r2SCAN predicts that Zn_Si in 3C-silicon carbide (F-43m) (total magnetization (μB): 3 for q = +1, 2 for q = 0) (remark: such energies were too low in their lab check) has a vertical emission energy for radiative electron capture at charge state +1 of 1.41 eV and a vertical hole photoionization energy of the defect in charge state +1 of 0.31 eV.
HISS gives Se_O in bixbyite indium(III) oxide (total magnetization (μB): 0 for q = +4, 1 for q = +3) (remark: it has rearranged away from the named sites; one charge is never the lowest (negative U); the host also self-traps holes; such values missed their lab check) a vertical emission energy for recombination of a valence band hole with the defect in charge state +3 of 0.18 eV.
HISS gives the Lu_Hf–Lu_Hf complex in monoclinic hafnia (P21/c) (total magnetization (μB): 1 for q = +1, 0 for q = 0) (remark: such values missed their lab check) a vertical emission energy for radiative electron capture at charge state +1 of 4.12 eV.
HSE06 predicts that the Vac_O–Y_Zr complex in HZO (HfZrO4) (Pc) (at an O site coordinated by 1 Hf and 2 Zr (mean distance 2.11 Å), magnetic moment 0 μB in charge state +1 and 1 μB in charge state 0) (remark: such energies were too low in their lab check) has a vertical emission energy for radiative electron capture at charge state +1 of 0.55 eV and a vertical optical transition energy for electron ionization at q = 0 of 2.89 eV.
HISS predicts that the H_i–C_O complex in monoclinic gallium(III) oxide (O site with Ga coordination number 3 and average bond distance 1.91 Å, supercell moment 1 μB for charge 0, 0 μB for charge -1) (remark: one charge is never the lowest (negative U); such values missed their lab check) has a vertical emission energy for radiative electron capture at charge state 0 of 0.98 eV and a vertical optical transition energy for electron ionization at q = -1 of 3.51 eV.